formula	case	method	remark	isotropic ¹⁷⁷Hf hyperfine coupling a [MHz]	axial ¹⁷⁷Hf hyperfine coupling b (A∥ = a + 2b) [MHz]
monoclinic hafnium(IV) oxide	substitutional W impurity at the Hf site, charge -1, spin 3/2, about C1 symmetry, nucleus: Hf with 7 O at 2.02 to 2.26 Å, 3.35 Å from the atom with the most spin	DD-PBE0 on HSE06 geometries	hardly checked against measurements for such a metal; the isotropic part lacks core polarization	5.52	-0.23